Simulation summary

Within DFT (r2SCAN), Co$_2$AlFe (space group P4/mmm) (remark: doubtful: it includes the strain energy of another functional's geometry) is found to have a formation energy referenced to the Pm$\bar{3}$m phases of CoFe and CoAl of 11.26 meV/atom. Co4Al3Fe (space group Im-3m) was studied in PW91 (remark: doubtful: it includes the strain energy of another functional's geometry), where its formation energy referenced to the Pm$\bar{3}$m phases of CoFe and CoAl equals 5.063 meV/atom.